First-principles data

DFT (r2SCAN) predicts that rock-salt AgCl [Fm-3m, cubic] (+1.6% axial strain in the [111] direction) has a lowest optical phonon frequency at Γ (imaginary shown as negative) of 112.5 cm⁻¹, an average electronic part of the relative permittivity of 4.521, a long-wavelength refractive index n_∞ averaged over polarisation directions of 2.126 and an optical anisotropy Δn (n_e − n_o) of 0.015. In the lab, unstrained AgCl (Fm-3m) shows an electronic permittivity of 3.9 and a refractive index of 2.
DFT (r2SCAN) predicts that Os3As2 [P-3m1] has a lowest optical phonon frequency at Γ (imaginary shown as negative) of 79.59 cm⁻¹.
MACE-MPA-0 (machine-learned potential) gives trigonal TiMo3Si2C6 [P3m1, trigonal] (+1.5% axial strain in the [0001] direction) a lowest optical phonon frequency at Γ (imaginary shown as negative) of -117.8 cm⁻¹.
MACE-MPA-0 (machine-learned potential) predicts that hexagonal Pt6Ge2Si [P-62m, hexagonal] has a lowest optical phonon frequency at Γ (imaginary shown as negative) of 36.53 cm⁻¹.